A surface N atom (bonded to H and Si, and to Si of the adsorbate; level with the adsorbate-free surface's top heavy atom) beside the adsorbed product of the step N-H* + N-Si(SiCl3)Cl2* → (N)2Si(SiCl3)Cl* + HCl (earlier: Si2Cl6 binds at N-H and loses Cl as HCl; SiCl3 = trichlorosilyl) on Si3N4(0001) (β phase, NH2: 6.0 nm⁻², NH: 6.0 nm⁻²) (coverage 0.67 per nm²) was studied in r²SCAN+rVV10 (remark: the product may have lower forms), where its interatomic distance between bonded N and H atoms equals 1.01 angstrom, its interatomic distance between bonded N and Si atoms equals 1.72 angstrom and its N–Si bond length to the adsorbate equals 1.70 angstrom.